According to r2SCAN+rVV10, the band of the N-H stretch of weakly hydrogen-bonded NH bonded to two Si (one mode per cell) at the reacting site after the step N-H* + SiMe3(NMe2) → N-SiMe3* + HNMe2 on α-cristobalite SiO2(101) slab bearing 4.9 NH2 per square nanometer of surface (cell area 1.6 nm²) (remark: not checked against measurements; one of several forms of this termination; the product may have lower forms) has a per-cell infrared absorption intensity for light polarized normal to the surface of 3.5 km/mol.

According to PBEsol, the band of the symmetric Si-H stretch of SiH2 bonded to Si (one mode per cell) at the reacting site after the step Si2H6(g) → Si2H5* + H* (at the two atoms of one dimer (bare Si and bare Si)) on bare Si(001)-2×1 (cell area 2.4 nm²) (remark: not checked against measurements; the product may have lower forms; rough, from few k-points) has an infrared intensity per cell, sum of the two in-plane polarizations of 8.5 km/mol.